With DFT-r2SCAN, we obtain for YAg2Zn2 [I4/mmm] an unscreened Drude plasma frequency ħω_p of 6.25 eV, an energy of the lowest-lying plasmon of 10.41 eV, a Q_LSP (−ε′/ε″) at 633 nm of 2.0, a solar-weighted absorptance of an optically thick sample of 24 %, a daylight transmittance of a 10 nm film of 47 % and a hyperbolic bandwidth of 0.00 eV.